{"compound": "AgSiF6", "space_group": "P-1", "method": "r2SCAN meta-GGA", "mean onsite force constant of the silver atoms [N/m]": 191, "mean onsite force constant of the silicon atoms [N/m]": 578, "mean onsite force constant of the fluorine atoms [N/m]": 182}
{"compound": "yttrium chromium sulfide YCrS3", "space_group": "Pnma", "method": "r2SCAN meta-GGA", "ω_max [cm⁻¹]": 359, "average phonon wavenumber [cm⁻¹]": 220, "Debye temperature from the first moment of the phonon density of states [K]": 422, "largest gap in the phonon spectrum [cm⁻¹]": 0, "ZPE [meV atom⁻¹]": 40.9, "cv at 298 K [J/g·K]": 0.474}